DFT results

When the Hf-Ru-Ni-Al compound HfRuNiAl [F-43m] is calculated with DFT-LDA (remark: without LO-TO splitting), the highest Γ-point phonon frequency is 299 cm⁻¹.
When SrSnO3 [R-3] is calculated with DFT (r2SCAN) (remark: without LO-TO splitting), the highest Γ-point phonon frequency is 618 cm⁻¹.
We ran hybrid DFT (HSE06) on Ag2LuGaSe2Te2 [C2] (remark: without LO-TO splitting) and found that its highest Γ-point phonon frequency is 219 cm⁻¹.
When Ti3Pd [Pm-3n] is calculated with N12 (remark: without LO-TO splitting), the highest Γ-point phonon frequency is 265 cm⁻¹.